First-principles data

| Compound | Symmetry | Case | measured | Method | Remark | Result |
|---|---|---|---|---|---|---|
| TiPdCuIn | F-43m | - | - | MACE-MPA-0 (machine-learned potential) | - | lowest optical phonon frequency at Γ (imaginary shown as negative) 107.3 cm⁻¹ |
| Sr2PbO4-type Cd2SnO4 | - | Pt_Cd center, 1-in-8 replacement | - | DD-r²SCANH | - | calculated maximum gap around the Fermi energy 2.295 eV; calculated electronic gap between occupied and empty levels 2.295 eV |
| Ge2STe(1 0 0) | P21/m | d_slab = 17.3 Å | - | PBEsol | - | E_vac − E_CBM 3.83 eV |
| ScSiSe3 | R-3 | sheet, 1 layer | - | r²SCAN+D3(BJ) | doubtful | hole conductivity effective mass (directional harmonic mean) 0.321 mₑ |
| RbSrCl2Br(1 0 1) | P4/mbm | d_slab = 9.4 Å | - | LAK | - | E_vac − E_CBM 2.33 eV |
| HfTi2VO8 | Cm | Vac_Ti (q = 0) center (6-fold site), 36-site supercell | - | HISS | - | calculated maximum gap around the Fermi energy 3.736 eV; calculated electronic gap between occupied and empty levels 3.736 eV; total spin magnetic moment of the cell 1 Bohr magnetons; max. atomic spin moment ms 0.822 Bohr magnetons |
| Au3Sb2 | Ibam | - | - | HSE06 | - | calculated VBM–CBM gap 0.00 eV |
| GeSbSe3 | R-3 | - | - | TASK | - | average electron effective mass 0.18 mₑ |
| AgCu2 | P-3m1 | - | - | PET-MAD-S 1.6 (machine-learned potential) | - | volume per atom 13.6 Å³ per atom |
| Y8As3Te4S | R-3m | - | - | PBEsol | - | formation energy per atom -1.62 eV atom⁻¹ |
| wakefieldite (YVO4) | - | Ir_V center, doped with 16.7% iridium | undoped YVO4 (I41/amd): optical gap 4.0 eV (absorption edge, approximate) | DD-PBE0 | - | calculated maximum gap around the Fermi energy 2.947 eV; calculated electronic gap between occupied and empty levels 2.947 eV |
| Pd3Si | I-4 | Ag_Pd center (14-fold site), doped with 8.33% silver | - | PBEsol | - | DOS near EF (about ±0.4 eV) 0.408 states/eV per atom |
| KFeAgF6(1 0 0) | C2 | d_slab = 11.8 Å | - | HSE06 | - | calculated VBM–CBM gap 2.42 eV |
| SrZnGa2(0 0 1) | Cmcm | d_slab = 10.1 Å | - | r²SCAN+SOC | - | calculated VBM–CBM gap 0.00 eV |
| RuRh2Co2Al5 | Cm | - | - | optB86b-vdW | doubtful: it includes the strain energy of another functional's geometry | formation energy per atom -0.82 eV atom⁻¹ |
| Ni8SnAs2(0 0 1) | P-1 | d_slab = 18.0 Å | - | HSE06 | - | calculated VBM–CBM gap 0.00 eV |
| A15 W3Si | - | H_i (q = 0) center, Si-rich limit, 32-atom supercell | - | r2SCAN | - | formation energy E_f 1.43 eV |
| In5GaP3As3 | Pmm2 | Te_P center (site 3 of 3), 1-in-6 replacement | - | TM | doubtful: it includes the strain energy of another functional's geometry | substitution energy E_sub 0.65 eV |
| Nb3V2C2N3 | P3m1 | Vac_V (q = 0) center (next to 3 C and 3 N), 40-atom supercell, referenced to the pure elements | - | r²SCAN+SOC | doubtful: it includes the strain energy of another functional's geometry | formation energy E_f 4.19 eV |
| Rb2ThPbS4 | P2/m | Pb_Th (q = 0) center, 32-atom supercell, referenced to the pure elements | - | HSE06 | doubtful: it includes the strain energy of another functional's geometry | formation energy E_f 7.34 eV |
| PdNb2S4Se2 | C2/m | two-dimensional crystal, N = 2 layers | - | rVV10 | - | energy of cleavage 0.47 J/m² |
| NiCuSn2 | P-3m1 | - | - | PBEsol | - | DOS near EF (about ±0.2 eV) 0.396 states/eV per atom; average electron speed at the Fermi level 8.556 10⁵ m/s |
| Ag2CuTiS4 | I-42m | Sc substituting for Ti, 1 in 4 | - | LDA | doubtful: it includes the strain energy of another functional's geometry | substitution energy E_sub 0.01 eV |
| IrRh2Pt | R-3m | (11-20) surface, 6.8 Å film | - | vdW-DF-cx | doubtful: it includes the strain energy of another functional's geometry | E_surf 3.17 J/m² |